{"formula": "R-3m SrCN2(11-20) on I-42d CuInS2(101), fit 2", "xc": "r2SCAN+rVV10 with HSE06 band edges", "valence-band offset (SrCN2 minus CuInS2) [eV]": -1.01, "conduction-band offset (SrCN2 minus CuInS2) [eV]": 2.21}
{"formula": "Ru(0001)/MgAl2O4(001) (spinel structure) stack", "xc": "r2SCAN+rVV10 with HSE06 band edges", "electron barrier height [eV]": 3.21}
{"formula": "rhombohedral Fe2O3(0001)/corundum-type Mg4Nb2O9(0001)", "xc": "r2SCAN+rVV10 with HSE06 band edges", "valence-band offset (Fe2O3 minus Mg4Nb2O9) [eV]": 1.13, "conduction-band offset (Fe2O3 minus Mg4Nb2O9) [eV]": -0.676}
{"formula": "tetragonal MoSi2(001) grown on half-Heusler YPtSb(110)", "xc": "r2SCAN+rVV10", "remark": "this method failed a lab check: work of separation", "interfacial work of separation [J/m2]": 2.55}
{"formula": "cubic GeTe(111)/trigonal SnS2(0001)", "xc": "r2SCAN+rVV10 with HSE06 band edges", "valence-band offset (GeTe minus SnS2) [eV]": 2.32, "conduction-band offset (GeTe minus SnS2) [eV]": 0.314}
{"formula": "tetragonal Sn(110) grown on rhombohedral Ni3S2(10-11)", "xc": "r2SCAN+rVV10", "interfacial work of separation [J/m2]": 1.25, "shortest interatomic distance across the interface [angstrom]": 2.57, "work function difference (Sn minus Ni3S2) [eV]": -0.136}
{"formula": "cubic SiGe(110)/hexagonal BN(0001)", "xc": "r2SCAN+rVV10 with HSE06 band edges", "valence-band offset (SiGe minus BN) [eV]": 1.93, "conduction-band offset (SiGe minus BN) [eV]": -2.58}
{"formula": "Ba(110) on TiN(001) (rock salt structure)", "xc": "r2SCAN+rVV10", "interfacial work of separation [J/m2]": 0.940, "interfacial work of adhesion (bounded above by 2γ of the metal) [J/m2]": 0.798, "Young–Dupré contact angle [deg]": 0, "interlayer distance at the interface [angstrom]": 2.74}
{"formula": "rhombohedral La4Ti3O12(0001)/hexagonal MoS2(0001)", "xc": "r2SCAN+rVV10 with HSE06 band edges", "valence-band offset (La4Ti3O12 minus MoS2) [eV]": -0.665, "conduction-band offset (La4Ti3O12 minus MoS2) [eV]": 2.38}
{"formula": "tetragonal SrTiN2(001) grown on rhombohedral LaAlO3(01-12)", "xc": "r2SCAN+rVV10", "shortest interatomic distance across the interface [angstrom]": 2.34}
{"formula": "I41/a SrWO4(001) on P-4m2 Si3Ge(110) [diamond structure (100)]", "xc": "r2SCAN+rVV10", "shortest interatomic distance across the interface [angstrom]": 1.73, "interface dipole potential [eV]": -1.67}
{"formula": "RuAl(110)/BaO-terminated BaZrO3(001) (cubic perovskite structure) stack", "xc": "r2SCAN+rVV10", "remark": "this method failed a lab check: a work of adhesion's change between two substrates", "interfacial work of separation [J/m2]": 0.990, "interfacial work of adhesion (bounded above by 2γ of the metal) [J/m2]": 0.994, "Young–Dupré contact angle [deg]": 129}